BaCaHf2O6 (P4/mmm); DFT-PBE; formation energy -3.3 eV per atom
L10 PtPd, -1% biaxial strain in the (001) plane; EAM (force field); energy relative to the unstrained cell 2.012 meV/atom; mean in-plane stress, positive in tension -2.198 GPa